DFT results

| crystal | space group | system | functional | remark | surface energy per unit area [J m-2] |
|---|---|---|---|---|---|
| FeCo4Al | C2/m | (20-1) surface | r2SCAN meta-GGA | - | 2.38 |
| Sm2MgSe4 | Fd-3m | (310) surface | r²SCAN+rVV10 | - | 0.73 |
| Sm5Zn4In | P4/mmm | (110) surface plane | r2SCAN meta-GGA | - | 1.00 |
| ordered TiGe1.5Si0.5 | Pmma | (001) surface plane | r2SCAN meta-GGA | - | 1.22 |
| Ta2V3Si3 | I4cm | (102) surface | r2SCAN meta-GGA | - | 2.69 |
| CaAg2Te2 | Pnma | (001) surface | r²SCAN+rVV10 | - | 0.53 |
| SrZn3Ga | I4mm | (110) surface plane | r2SCAN meta-GGA | - | 0.90 |
| TaMn2 | P63/mmc | (10-11) surface plane | r2SCAN meta-GGA | - | 2.66 |
| cubic niobium nitride | - | (210) surface plane | r2SCAN meta-GGA | perhaps lowered by a distortion | 1.71 |
| Zn2TaN3 | Pmc21 | (010) surface plane | r²SCAN+rVV10 | - | 1.06 |
| Ag2CdSnTe3S | Cm | (001) surface plane | r²SCAN+rVV10 | - | 0.33 |
| TiPt2Cu | I4/mmm | (110) surface plane | r2SCAN meta-GGA | - | 2.40 |
| Ga3Se4 | P-43m | (100) surface plane | RPBE | - | 0.02 |
| SrIr2Ge2 | I4/mmm | (105) surface plane | r2SCAN meta-GGA | - | 1.17 |
| UMn4Al8 | I4/mmm | (110) surface plane | r2SCAN meta-GGA | - | 1.79 |
| PdSbTe | P213 | (201) surface plane | RPBE | - | 0.40 |